Calculated properties

ordered W0.25Mo0.75Ru3 (P-6m2), neutral Mo antisite on the Ru site (MoRu) (next to 3 Mo, 8 Ru and 1 W), pure-element reservoirs, 48-atom supercell
functional: DFT-r2SCAN
energy of formation: 0.58 eV

Ge3Si2 (I41/amd), neutral Ge vacancy (next to 2 Ge and 2 Si), 30-atom cell, Si-rich
functional: rSCAN
remark: doubtful: it includes the strain energy of another functional's geometry
energy of formation: 3.05 eV

InPdRhY (F-43m), neutral In antisite on the Rh site (InRh), pure-element reservoirs, 32-atom supercell
functional: DFT-HSE06
remark: doubtful: it includes the strain energy of another functional's geometry
energy of formation: 1.24 eV

InGaAl3P5 (P1), neutral Ga vacancy, 40-atom cell, from the pure elements
functional: DFT-r2SCAN
remark: doubtful: the cells may be in different spin or electronic states, so their differences needn't come from the stated change
energy of formation: 5.08 eV